Computed values

r²SCAN+rVV10 predicts that intermetallic Ca₂Cu₃ (space group No. 164) has a calculated layer band gap of 0.00 eV. DFT-r2SCAN predicts that a (100) slab of Ba₃In₂(PO₄)₄ (space group No. 14) (terminated by O (out of PO), with O, P (out of PO) and O beneath) has a filled surface states above valence top of 1.39 eV, an empty surface states below conduction bottom of 0.35 eV and a tensile surface stress averaged over directions of 0.5 N/m. DFT-HSE06 gives a N substitutional on O in strontium bismuth oxide Sr₄Bi₂O₉ (space group No. 14) (on the 4e position, fractional coordinates 0.23, 0.54, 0.47) a transition level above valence band (+3/+2) of 0.66 eV and a transition level below conduction band (+3/+2) of 1.70 eV. DFT-HSE06 gives an O substitutional on As neighboring an As antisite on the Ga site in zincblende GaAs (space group No. 216) a net spin moment (charge +1) of 0 μB and a net spin moment (charge -1) of 0 μB. DFT-HSE06 gives the (100) surface of LaY3S6 (space group P21/m) (ending in S over Y and S, from the bulk band edges) an electron affinity of 3.79 eV. r²SCAN with HSE06 band edges predicts that an O substitutional on N in gallium aluminum nitride GaAl₃N₄ (space group No. 215) (growth conditions giving the lowest defect formation energy) (remark: further charges may be stable) has a formation energy with Fermi level in mid gap of 0.18 eV. DFT-HSE06 gives a (0001) slab of indium iridium selenide InIrSe₃ (space group No. 148) (In-terminated, with 3 Se beneath, from the bulk band edges) an ionization energy of 4.83 eV. r²SCAN+rVV10 gives a (112̄0) slab of CdIn₄Sb₄Se (space group No. 160) (CdIn₄Sb₄Se-terminated, with CdIn₄Sb₄Se beneath) a surface energy of 0.52 J/m2. r²SCAN with HSE06 band edges predicts that a F substitutional on S in mercury cadmium zinc sulfide Hg₂CdZnS₄ (space group No. 121) (growth conditions giving the lowest defect formation energy) (remark: further charges may be stable) has a formation energy with Fermi level in mid gap of 0.39 eV. DFT-r2SCAN predicts that a (101̄1) slab of eta-MgZn₂ (space group No. 194) (terminated by a half layer of Zn, with 2 Zn beneath) has a tensile surface stress averaged over directions of 1.7 N/m. r²SCAN+rVV10 with HSE06 band edges predicts that Ge vacancy in Ge2TeSe (space group R3m) (site 3a at 0 0 0.17, in the growth that favours it most) has a formation energy with Fermi level in mid gap of -0.48 eV. DFT-HSE06 predicts that BiO(NO₃) (space group No. 54) has a calculated layer band gap of 4.29 eV. DFT-HSE06 gives an Y substitutional on Al neighboring a Ca substitutional on Al in alpha-Al₂O₃ a transition level above valence band (+2/+1) of 0.31 eV, a transition level below conduction band (+2/+1) of 7.79 eV, a transition level above valence band (+1/0) of 0.53 eV, a transition level below conduction band (+1/0) of 7.58 eV, a transition level above valence band (0/-1) of 1.18 eV and a transition level below conduction band (0/-1) of 6.93 eV. r²SCAN+rVV10 gives a (101̄0) slab of Mg₅Te₄Se (space group No. 156) (Mg₅Te₅-terminated, with Mg₅Te₃Se₂ beneath, from the bulk band edges) an electron affinity of 3.76 eV. r²SCAN with HSE06 band edges gives an O vacancy in Mg₂Te₂O₇ (space group No. 8) (Wyckoff site 4b, x = 0.39, y = 0.19, z = 0.68, at equilibrium with the host's decomposition phases) (remark: further charges may be stable; From another starting structure this defect rearranged the whole cell, so a lower form exists, its energies are upper limits, and its levels may be wrong) a formation energy with Fermi level at valence band top (charge +2) of -2.82 eV, a formation energy with Fermi level at valence band top (charge +1) of -0.58 eV and a formation energy with Fermi level at valence band top (charge 0) of 0.84 eV. r²SCAN+rVV10 predicts that a (100) slab of niobium telluride NbTe₄ (space group No. 124) (Te-terminated, with Te and Nb beneath) has an outer atoms move out from slab middle (Te) of -0.05 Å. r²SCAN with HSE06 band edges gives a Se interstitial in Mg₃SeS₂ (space group No. 71) a unpaired electrons (charge +2) of 0.00, a unpaired electrons (charge +1) of 1 and a unpaired electrons (charge 0) of 0.00. DFT-r2SCAN gives BaNb2O6 (space group Pbam) a nearest neighbours (Nb–O) of 1.87 Å and a nearest neighbours (Ba–O) of 2.73 Å. DFT-HSE06 predicts that In on Cd's site in CdZnO2 (space group Pna21) has a transition level above valence band (+1/0) of 1.58 eV and a transition level below conduction band (+1/0) of 0.02 eV. r²SCAN with HSE06 band edges predicts that a N vacancy in Al₁₁O₁₅N (space group No. 1) (growth conditions giving the lowest defect formation energy) (remark: further charges may be stable) has a formation energy with Fermi level in mid gap of 0.86 eV. DFT-HSE06 predicts that a P vacancy neighboring a Zn substitutional on Ga in zincblende GaP has a metastable transition level above valence band (+2/+1) of 0.60 eV, a metastable transition level below conduction band (+2/+1) of 1.64 eV, a metastable transition level above valence band (+1/0) of 0.32 eV and a metastable transition level below conduction band (+1/0) of 1.92 eV. r²SCAN+rVV10 gives a (101) slab of MgGeSb₂ (space group No. 122) (terminated by a half layer of Sb, with Mg beneath, from the bulk band edges) an ionization energy of 4.42 eV. DFT-HSE06 predicts that the (001) surface of Ag2CuVTe4 (space group P-42m) (ending in half a plane of Cu over 2 Te, from the bulk band edges) has an ionization energy of 4.64 eV. DFT-r2SCAN gives the (010) surface of SnP4O12 (space group Pbcn) (ending in SnP2O4 over 2 O, from the bulk band edges) an ionization energy of 8.75 eV.